Computed values

- monoclinic ReMoS2Se2 in C2/m, sheet, 1 layer thick: optB86b-vdW density of states within about 0.2 eV of the Fermi level 0.482 states/eV per atom
- SnGe in P3m1: PBE+D3 density of states within about 0.2 eV of the Fermi level 0.144 states/eV per atom
- rhombohedral Li3InGa intermetallic in R3m, (11-20) surface, 11.5 Å thin film: PBE (remark: doubtful) density of states within about 0.2 eV of the Fermi level 0.300 states/eV per atom
- orthorhombic VPtNi intermetallic in Imm2, (010) surface, 7.3 Å thin film: PBE density of states within about 0.2 eV of the Fermi level 1.319 states/eV per atom
- B27 titanium monosilicide (010), 5.4 Å thin film: PBE density of states within about 0.2 eV of the Fermi level 0.604 states/eV per atom
- Ti5C2N3 in C2/m, (100) surface, 10.1 Å film: optB88-vdW (remark: doubtful: the k-mesh, or the interpolation on it, may be too coarse) density of states within about 0.2 eV of the Fermi level 0.340 states/eV per atom
- cubic cobalt mononitride (CoN) in F-43m, (110) surface, 6.0 Å thin film: vdW-DF-cx density of states within about 0.2 eV of the Fermi level 0.779 states/eV per atom
- Ti2SiGe in C2/m: LDA density of states within about 0.2 eV of the Fermi level 0.523 states/eV per atom
- cadmium tin antimonide (CdSnSb2), (11-20) film, ~7 Å thick, indexed on the ordered crystal's axes, outermost Sb replaced by P: PBE (remark: doubtful: the k-mesh, or the interpolation on it, may be too coarse) density of states within about 0.2 eV of the Fermi level 0.482 states/eV per atom
- rock-salt niobium carbide (001), 6.7 Å thin film: LDA density of states within about 0.2 eV of the Fermi level 0.399 states/eV per atom
- Ruddlesden-Popper Ba2RuO4 (001), 13.3 Å thin film: LDA density of states within about 0.2 eV of the Fermi level 0.584 states/eV per atom
- tetragonal ditungsten boride (W2B) in I4/mcm, (101) surface, 9.0 Å thin film: LDA density of states within about 0.2 eV of the Fermi level 0.578 states/eV per atom
- cobalt (Co), (0001) film, thickness ~14 Å, Pd replacing the outermost Co atoms: PBE density of states within about 0.2 eV of the Fermi level 0.990 states/eV per atom, spin polarisation near the Fermi level -63.74 %, largest spin moment on one atom 1.773 μB
- rhombohedral NbSSe in R3m, sheet, 1 layer thick: LDA density of states within about 0.2 eV of the Fermi level 0.911 states/eV per atom
- monoclinic magnesium zinc silicide (Mg2ZnSi2) in P2/c, (001) surface, 6.7 Å thin film: PBE+D4 (remark: doubtful) density of states within about 0.2 eV of the Fermi level 0.244 states/eV per atom
- titanium disilicide (TiSi2), (001) film, roughly 8 angstroms thick: PBE density of states within about 0.2 eV of the Fermi level 0.747 states/eV per atom
- hexagonal BiCu intermetallic in P63/mmc, (11-20) surface, 11.1 Å thin film: PBE density of states within about 0.2 eV of the Fermi level 0.508 states/eV per atom
- hcp yttrium (10-10), 12.5 Å thin film: r2SCAN+rVV10 density of states within about 0.2 eV of the Fermi level 1.714 states/eV per atom
- L12-ordered CoPd3 (111), 4.5 Å thin film: LDA (VWN) density of states within about 0.2 eV of the Fermi level 1.643 states/eV per atom, spin polarisation near the Fermi level -70.98 %, largest spin moment on one atom 2.175 μB
- hexagonal Ni2AsI (11-20) in P-6m2, 3.7 Å thin film: PBEsol density of states within about 0.2 eV of the Fermi level 1.040 states/eV per atom
- AgIn in P3m1, (11-20) surface, 4.9 Å film: optB88-vdW density of states within about 0.2 eV of the Fermi level 0.473 states/eV per atom
- orthorhombic cobalt nickel silicide (CoNiSi2) in Pmc21: PBE density of states within about 0.2 eV of the Fermi level 0.346 states/eV per atom
- TaSe2 in P63/mmc: LDA (VWN) density of states within about 0.2 eV of the Fermi level 0.835 states/eV per atom
- rock-salt HfN in Fm-3m, (001) surface, 11.3 Å film: PBE density of states within about 0.2 eV of the Fermi level 0.330 states/eV per atom